We ran PBEsol on an ordered substitutional alloy with Si occupying 1/16 of the Ru sites in Ru (No. 194) (modeled as electrically neutral Ru15Si in a P-6m2 cell) and found that its mean lattice parameter ⟨a⟩ (host-cell basis) is 2.689 Å and its c_avg (host-cell basis) is 4.239 Å.

When a Zn atom (bonded to 4 O; 3.05 Å from the defect) at an O vacancy (charge +2; the missing O was bonded to 1 Ga and 2 Zn; nearest metals Zn at 2.1 Å, Zn at 2.3 Å, Ga at 2.9 Å, Zn at 3.1 Å and Zn at 3.2 Å) in a-InGaZnO (In:Ga:Zn = 1:1:4) is calculated with r2SCAN (remark: such values missed their lab check; a learned potential made the glass), the ⁶⁷Zn C_Q is 32.4 MHz and the quadrupole asymmetry parameter η is 0.07.

When a bilayer of MoSiGeN4 (N-Si-N-Mo-N-Ge-N from the bottom) on MoSiGeN4 (N-Ge-N-Mo-N-Si-N from the bottom) midway between AbBcBbA BaAcAaB and AbBcBbA CbBaBbC stacking (stacking sequence read from the bottom up, capital letters denote anions) is calculated with rev-vdW-DF2 (remark: not checked against measurements), the ΔE relative to AbBcBbA BaAcAaB stacking is 39.03 meV per unit cell and the interlayer spacing d (between the facing atomic planes) is 3.089 Å.

When C on Si's site next to interstitial K in α-quartz SiO2 (P3221) (in its lowest form at each charge) is calculated with HSE06 (remark: the supercell may bias an open shell's anisotropy; not checked against measurements), the dE_f/dε for biaxial strain in the (001) plane, tension positive, q = 0 is -146 meV/%, the strain derivative of the defect formation energy for uniaxial stress along [100] (tensile strain positive), charge state 0, minimum over defect orientations is -78 meV/% and the highest slope of formation energy vs. tensile strain among defect orientations, uniaxial stress along [100], charge 0 is -57 meV/%.